Calculated properties

Within PBEsol, the Σ37 (743)[-111] symmetric tilt grain boundary in CsCl-type RuAl (remark: not checked against measurements; may depend on the cell's size) is found to have an excess energy of the grain boundary per unit area of 1.335 J/m^2.
Within r²SCAN+rVV10, the reaction Si-O + HCl → Si-Cl + H-O of one molecule with one Si-O bond in fluorosilicate glass (SiOF) with 7% F (modelled as Si36F8O68) (at one 1.62 Å bond picked as typical, with the attacked Si bonded to 4 O, and the leaving O to 2 Si at an angle of 142° to the bond, with the molecule beside it, before it reacts) (remark: the glass is a bond-switching model) is found to have a Bader charge on Si at the site of attack of 3.28 e, a net Bader charge on the departing O of -1.63 e, a QTAIM charge of the molecule's Cl atom of -0.34 e and a Bader charge on the transferred H atom of 0.36 e.